First-principles data

Fe in Fm-3m, (111) surface, 5.9 Å film
functional: optB86b-vdW+SOC
remark: doubtful
largest spin moment on one atom: 1.166 μB

MnPt6Ni5 in P2/m, (001) surface, 12.9 Å film
functional: HISS
largest spin moment on one atom: 4.281 μB

Co2 Ta1 Te3 in P21/m
functional: DFT-HSE06
largest spin moment on one atom: 1.887 μB

orthorhombic perovskite neodymium scandate(001) surface, 11.1 Å thick film
functional: DFT-PBEsol
largest spin moment on one atom: 2.891 μB

thortveitite-type scandium pyrogermanate in C2/m, tungsten substitutional on scandium (W(Sc)), 1 of 8 replaced
functional: DFT-r2SCAN
remark: doubtful: two programs disagree under PBEsol
largest spin moment on one atom: 1.662 μB

O4 V1 Zn2(100) surface in C2/m, 5.1 Å thick film
functional: DFT-r2SCAN
largest spin moment on one atom: 0.889 μB

Co1 Cr2 Se4(110) surface in C2/m, 3.4 Å thick film
functional: HISS
largest spin moment on one atom: 3.321 μB

Cu1 In1 S3 Sr1 in Cmcm, arsenic substitutional on sulfur (As(S)) (6-fold site), 1 of 18 replaced
functional: DFT-r2SCAN
largest spin moment on one atom: 0.154 μB

CoO (cobalt monoxide) in P63mc
functional: DFT (LDA)
remark: not the ground state
largest spin moment on one atom: 0.870 μB
experiment: CoO (NaCl type, Fm-3m): ordered moment 3.8 μB (for Co, extrapolated to 0 K)

CaAl2O4 (monocalcium aluminate) in P21/m, zirconium substitutional on aluminum (Zr(Al)) (site 2 of 2), 1 of 8 replaced
functional: DD-PBE0
remark: doubtful: differences from other cells or methods may come from unequal k-meshes, smearings or other settings
largest spin moment on one atom: 0.382 μB

BaCuCrAs2 in I-4m2, (100) surface, 4.1 Å film
functional: HISS
largest spin moment on one atom: 3.517 μB

A-site-ordered perovskite CaPd3V4O12
functional: DFT-HSE06
largest spin moment on one atom: 1.123 μB